DFT results

vdW-DF2 run on Co2SiGe (P4/mmm), +2% uniaxial strain along [110], other dimensions held finished: density of states within about 0.2 eV of the Fermi level = 0.725 states/eV per atom, mean Fermi velocity = 3.117 10⁵ m/s, spin polarisation near the Fermi level = -49.24 %, largest spin moment on one atom = 0.669 μB
PBE run on elpasolite Rb₂KVF₆ finished: density of states within about 0.2 eV of the Fermi level = 0.756 states/eV per atom, spin polarisation near the Fermi level = 100 %, largest spin moment on one atom = 1.653 μB
PBEsol run on spinel iron(II) chromite finished: net moment = 0.3 μB per atom [measured: saturation moment per atom 0.12 μB (spinel, 4 K)]
optB86b-vdW run on La₂Au₄AgSn (No. 166) finished: theoretical band gap = 0.0 eV